Formula & Symmetry & Method & Result \\
\hline
Pd3Au2Ga & Cmmm & r2SCAN & density of states at the Fermi level 0.25 per eV per atom \\
BaAu$_2$ZnAl & I-4m2 & r2SCAN & occupation n_3p per Al atom 2.7; barycentre of the filled part of the Al 3p band referenced to the Fermi energy -3.04 eV \\
In$_5$S$_4$ & Pa-3 & HSE06 & calculated minimum direct band gap 0.66 eV; calculated E$_{gap}$ with SO coupling 0.58 eV \\
Sr4N2AtBr & R-3m & r2SCAN+SOC & hole-band spin splitting 0.00 meV; linear spin-splitting coefficient for holes 0.00 eV Å; magnitude of the conduction-band spin splitting 0.00 meV; k-linear conduction-band spin-splitting coefficient 0.00 eV Å \\